Calculated properties

Crystal, Space group, System, Method, Remark, Result
InAl3As4, P-43m, "Sn_As, ordered alloy", hybrid DFT (HSE06), not checked against measurements, "maximum stable charge state, q_max 1 e; minimum stable charge q_min -1 e"
β-Si3N4(0001) surface with 6.0 NH2 groups and 6.0 NH groups per nm², -, "etch step (*N)2(*NH)Si(OH) + HCl(g) → (*N)2(*NH)SiCl + H2O(g) (HCl replacing OH), 1.50 nm² supercell", rev-vdW-DF2//r2SCAN+rVV10, r2SCAN+rVV10 missed its lab check on barriers; a higher saddle may lie on the way; a proton is already shared or passed in the adsorbed state, ΔE‡ relative to the adsorbed reactants 2.25 eV